Computed values

ordered In0.5Al0.5P [P-4m2, No. 115], Ru_Al
functional: DFT-HSE06
remark: a charge may not be stable
lowest stable charge: -2 e

alpha-AlF3 [R-3c], interstitial Ag
functional: DFT-HSE06
remark: a lower state may be missing; the guest may have taken a host atom's site; a further charge may be stable; this method missed its lab check
lowest stable charge: -1 e

zinc-blende ZnS, Pd_i
functional: r²SCAN with HSE06 band edges
remark: a lower state may be missing; a further charge may be stable
lowest stable charge: 0.00 e

hexagonal lanthanum sesquioxide, Pd_i
functional: DD-RSH-CAM
remark: a further charge may be stable; a lower state may be missing; this method missed its lab check
lowest stable charge: -2 e

Mg3CdTe4 [P-43m], Nb on Mg's site, an ordered alloy
functional: DD-RSH-CAM
remark: a charge may not be stable
lowest stable charge: -2 e

ordered Mg0.5Zn0.5Se [P-4m2, No. 115], Ta_i, an ordered alloy
functional: r²SCAN+rVV10 with HSE06 band edges
remark: a lower state may be missing
lowest stable charge: 0.00 e

ordered ZnSe0.25S0.75 [P-43m, No. 215], Y_Zn, an ordered alloy
functional: r²SCAN with HSE06 band edges
remark: a charge may not be stable; a further charge may be stable; this method missed its lab check
lowest stable charge: -1 e

YAG (yttrium aluminium garnet), Rh_Al, on the 16a site with 6 O neighbours at a mean 1.92 Å
functional: DD-RSH-CAM
remark: a further charge may be stable
lowest stable charge: -2 e

2H-tungsten(IV) sulfide [P6_3/mmc, No. 194], B_i
functional: DFT-HSE06
remark: a lower state may be missing; a charge may not be stable; a further charge may be stable; this method missed its lab check
lowest stable charge: -1 e

CdTe (cadmium(II) telluride), Re_Cd
functional: DD-RSH-CAM
remark: a further charge may be stable
lowest stable charge: 0.00 e